DFT results

[DFT (PBEsol)] Fe4RbKSe4 [P4/nmm], 2 + 2 superlattice: formation energy = -0.48 eV/atom
[DFT (PBEsol)] ScZrN2 [P4/mmm]: formation energy = -2.08 eV/atom
[DFT (r2SCAN)] Ir2SnGe [P-3m1], 4 + 4 superlattice: formation energy = -0.24 eV/atom
[mBEEF] ZrVPt4Ga2 [P-3m1], 2 + 2 superlattice (remark: doubtful: it includes the strain energy of another functional's geometry): formation energy = -0.89 eV/atom